Computed values

## bare GaN(10-10), etch step CF3I(g) → CF3 (on 1 Ga) + I (on 1 Ga), where the CF3 is held only through its F, with no bond from its C to the surface (CF3I breaking its C-I bond), 0.99 nm² cell
r²SCAN+rVV10 results
remark: charges from the smooth valence density
net Bader charge on the Ga atom involved in the reaction at the transition state: 1.51 e
net Bader charge on the N atom involved in the reaction at the transition state: -1.52 e
net Bader charge on the C atom involved in the reaction at the transition state: 1.96 e
net Bader charge on the I atom involved in the reaction at the transition state: -0.38 e